With r2SCAN+rVV10 with HSE06 band edges, we obtain for LaOF(101)/Li₂CN₂(101) a valence band step from Li₂CN₂ to LaOF of -1.45 eV and a conduction band step from Li₂CN₂ to LaOF of 0.0264 eV.